Crystal, Symmetry, Method, Remark, Formation energy per atom [eV atom⁻¹]
rhombohedral MoW2N3, #155, PET-MAD-S 1.6 (machine-learned potential), -, -0.27
monoclinic CuPdAg4, #12, MS-B86bl, doubtful: it includes the strain energy of another functional's geometry, 0.02
Ba2Sr4Se3Te3, C2/m, optB86b-vdW, doubtful: it includes the strain energy of another functional's geometry, -1.96
orthorhombic Ti5W, #65, r2SCAN meta-GGA, doubtful: it includes the strain energy of another functional's geometry, 0.06
orthorhombic Ca2Cu2Sn, #65, WC, doubtful: it includes the strain energy of another functional's geometry, -0.34
MgCd3HgTe5, R3m, optB88-vdW, doubtful: it includes the strain energy of another functional's geometry, -0.44
orthorhombic Cd3ZnSe4, #38, vdW-DF2, -, -0.64
TaTi3C2N2, P3m1, HSE06 hybrid DFT, doubtful: it includes the strain energy of another functional's geometry, -1.00